CuPtAg$_4$ (C2/m) by HISS => lowest optical phonon frequency at Γ (imaginary shown as negative) 65.18 cm^-1